Computed values

At the r2SCAN meta-GGA level, the (10-11) AlW2TiC2 surface (#194) (top layer Al (out of AlC), then W, W, C (out of AlC), Ti, C, AlC and W and, on the other side, top layer W, then C, Al (out of AlC), W, Ti, W, C (out of AlC) and C) shows a mean specific surface energy of 2.27 J m-2 and an average isotropic surface stress (positive = tensile) of 2.7 N/m.
At the r2SCAN meta-GGA level, the (1 1 1) B2 AlSc surface (#221) (top layer Al, then Sc and, on the other side, top layer Sc, then Al) shows a mean specific surface energy of 1.67 J m-2 and an average isotropic surface stress (positive = tensile) of 0.8 N/m.
At the r2SCAN meta-GGA level, the (0 0 1) Au2PtRhBa8 surface (#10) (top layer half a plane of Ba, then 2 Ba and RhPt and, on the other side, top layer half a plane of Ba, then 2 Au) shows a mean specific surface energy of 0.49 J m-2 and an average isotropic surface stress (positive = tensile) of 0.2 N/m.
At the r2SCAN+rVV10 level, the (10-12) ZnCdSe2 surface (#156) (top layer half a plane of Zn, then Se and, on the other side, top layer half a plane of Zn, then CdSe) shows a mean specific surface energy of 0.63 J m-2, an energy of occupied surface states above the valence band maximum of 0.58 eV and an average isotropic surface stress (positive = tensile) of 0.0 N/m.
At the r2SCAN meta-GGA level, the (0 1 1) AgPt2Ca2 surface (#71) (top layer Ag, then Pt and, on the other side, top layer Pt, then Ca) shows a mean specific surface energy of 1.08 J m-2 and an average isotropic surface stress (positive = tensile) of 0.8 N/m.
According to r2SCAN+rVV10, the (1 1 -3) CdHgSe2 surface (#8) (top layer CdHgSe2, then CdHgSe2) has a mean specific surface energy of 0.38 J m-2 and an average isotropic surface stress (positive = tensile) of 0.3 N/m.
According to r2SCAN meta-GGA, the (1 0 0) cubic double perovskite TaYBa2O6 surface (top layer O, then 2 Ba and, on the other side, top layer YTaO4, then O) has a mean specific surface energy of 1.13 J m-2, an energy of occupied surface states above the valence band maximum of 0.66 eV and an average isotropic surface stress (positive = tensile) of 1.6 N/m.
According to r2SCAN meta-GGA, the (0 0 1) InAg4Sc5 surface (#123) (top layer Sc, then Ag, Sc, Ag, Sc and Ag and, on the other side, top layer In, then Sc) has a mean specific surface energy of 1.42 J m-2 and an average isotropic surface stress (positive = tensile) of 0.9 N/m.
At the r2SCAN+rVV10 level, the (001) surface of Cu3O2(AsF6) (C2/m) (ending in O over 3 Cu and, on the other side, ending in F over 2 F) shows a mean specific surface energy of 0.25 J m-2 and an average isotropic surface stress (positive = tensile) of 0.1 N/m.
According to r2SCAN+rVV10, the (11-1) surface of Tb16B4Br23 (C2/m) (ending in Br over Tb, 2 Br (out of 3 Br) and Tb and, on the other side, ending in Br (out of 3 Br) over Br, Br and Tb) has a mean specific surface energy of 0.40 J m-2 and an average isotropic surface stress (positive = tensile) of 0.0 N/m.
At the r2SCAN+rVV10 level, the (0001) Ho5Sb3 surface (#193) (top layer 2 Ho, then Ho3Sb3 and, on the other side, top layer Ho3Sb3, then 2 Ho) shows a mean specific surface energy of 1.16 J m-2 and an average isotropic surface stress (positive = tensile) of 1.1 N/m.
According to r2SCAN meta-GGA, the (0 0 1) Pt3PdV2 surface (#25) (top layer Pt, then V, Pt and Pt and, on the other side, top layer Pd, then V) has a mean specific surface energy of 2.11 J m-2 and an average isotropic surface stress (positive = tensile) of 2.8 N/m.
At the r2SCAN meta-GGA level, the (111) surface of NiRh2S4 (Fd-3m) (ending in Rh over Ni and, on the other side, ending in Ni over 4 S) shows a mean specific surface energy of 1.03 J m-2 and an average isotropic surface stress (positive = tensile) of -0.1 N/m.
According to r2SCAN meta-GGA, the (10-11) Ni9Mg2Y surface (#166) (top layer Y, then Ni and, on the other side, top layer Ni, then Mg) has a mean specific surface energy of 1.96 J m-2 and an average isotropic surface stress (positive = tensile) of 1.5 N/m.
According to r2SCAN+U, the (0 1 0) Ni3Se4O10Cl2 surface (#12) (top layer 3 O, then Ni and, on the other side, top layer NiCl2, then 3 O) has a mean specific surface energy of 0.41 J m-2, a bulk CBM minus lowest unoccupied surface-state energy of 0.37 eV and an average isotropic surface stress (positive = tensile) of -0.3 N/m.
At the r2SCAN meta-GGA level, the (211) surface of MgAs2 (I4122) (ending in As over MgAs and, on the other side, ending in Mg over As) shows a mean specific surface energy of 0.67 J m-2 and an average isotropic surface stress (positive = tensile) of 0.2 N/m.
At the r2SCAN meta-GGA level, the (1 0 0) Heusler InAg2La surface (top layer 2 Ag, then LaIn and, on the other side, top layer LaIn, then 2 Ag) shows a mean specific surface energy of 1.05 J m-2 and an average isotropic surface stress (positive = tensile) of 1.3 N/m.
According to r2SCAN meta-GGA, the (1 0 0) Au2AgCuMg2Sc2 surface (#115) (top layer ScMgCuAu, then ScMgAgAu and, on the other side, top layer ScMgAgAu, then ScMgCuAu) has a mean specific surface energy of 1.18 J m-2 and an average isotropic surface stress (positive = tensile) of 0.9 N/m.
According to r2SCAN meta-GGA, the (0 0 1) Ru2Y7Te2 surface (#44) (top layer Te, then Y2Te and, on the other side, top layer 2 Y, then Y) has a mean specific surface energy of 0.88 J m-2 and an average isotropic surface stress (positive = tensile) of 1.8 N/m.
At the r2SCAN meta-GGA level, the (1 0 1) GaInAg2S4 surface (#82) (top layer S, then In and, on the other side, top layer Ag, then S and Ag) shows a mean specific surface energy of 0.45 J m-2 and an average isotropic surface stress (positive = tensile) of -0.1 N/m.
At the r2SCAN meta-GGA level, the (0001) delafossite NiAgO2 surface (#166) (top layer Ag, then O and, on the other side, top layer O, then Ni) shows a mean specific surface energy of 1.33 J m-2 and an average isotropic surface stress (positive = tensile) of 3.4 N/m.
At the r2SCAN meta-GGA level, the (100) surface of Ta3W (P4/mmm) (ending in TaW over 2 Ta and, on the other side, ending in 2 Ta over TaW) shows a mean specific surface energy of 2.80 J m-2 and an average isotropic surface stress (positive = tensile) of 3.5 N/m.
At the r2SCAN meta-GGA level, the (1 0 0) inverse Heusler CoFe2Si surface (#216) (top layer FeCo, then FeSi and, on the other side, top layer FeSi, then FeCo) shows a mean specific surface energy of 2.58 J m-2 and an average isotropic surface stress (positive = tensile) of 2.9 N/m.
According to r2SCAN+U, the (1 0 0) VFe3Zn2O8 surface (#12) (top layer Zn, then Fe2O4 and, on the other side, top layer FeVO4, then Zn) has a mean specific surface energy of 1.27 J m-2 and an average isotropic surface stress (positive = tensile) of 0.3 N/m.
According to r2SCAN meta-GGA, the (1 0 0) PdNiYLa surface (#38) (top layer YPd, then LaNi and, on the other side, top layer LaNi, then YPd) has a mean specific surface energy of 1.14 J m-2 and an average isotropic surface stress (positive = tensile) of 0.7 N/m.
According to r2SCAN meta-GGA, the (1 1 0) Pt3Ca5 surface (#140) (top layer half a plane of Ca, then Pt and, on the other side, top layer half a plane of Ca, then Ca2Pt2) has a mean specific surface energy of 0.91 J m-2 and an average isotropic surface stress (positive = tensile) of 0.7 N/m.
At the r2SCAN meta-GGA level, the (11-20) AgIr2Mg3Y3 surface (#189) (top layer half a plane of Mg, then 2 Y and, on the other side, top layer half a plane of Mg, then 2 Mg) shows a mean specific surface energy of 1.13 J m-2 and an average isotropic surface stress (positive = tensile) of 1.6 N/m.
At the r2SCAN+rVV10 level, the (2 0 1) VAg3Se2S2 surface (#35) (top layer V, then 2 S and, on the other side, top layer 3 Ag, then Se) shows a mean specific surface energy of 0.51 J m-2 and an average isotropic surface stress (positive = tensile) of 0.2 N/m.
At the r2SCAN meta-GGA level, the (0 0 1) WVP4 surface (#8) (top layer P, then V and, on the other side, top layer P, then W) shows a mean specific surface energy of 1.71 J m-2 and an average isotropic surface stress (positive = tensile) of 3.3 N/m.
According to r2SCAN meta-GGA, the (10-11) SnSr4O6 surface (#167) (top layer O, then 2 Sr and, on the other side, top layer Sr, then O) has a mean specific surface energy of 1.06 J m-2, an energy of occupied surface states above the valence band maximum of 0.31 eV, a bulk CBM minus lowest unoccupied surface-state energy of 0.68 eV and an average isotropic surface stress (positive = tensile) of 0.9 N/m.
At the r2SCAN meta-GGA level, the (1 1 -1) IrBa3O6 surface (#12) (top layer O, then Ba and, on the other side, top layer O, then BaIrO2) shows a mean specific surface energy of 0.80 J m-2 and an average isotropic surface stress (positive = tensile) of 0.5 N/m.
According to r2SCAN+rVV10, the (1 0 0) Sn2S3 surface (#11) (top layer Sn, then S and, on the other side, top layer S, then SnS) has a mean specific surface energy of 0.34 J m-2 and an average isotropic surface stress (positive = tensile) of 0.4 N/m.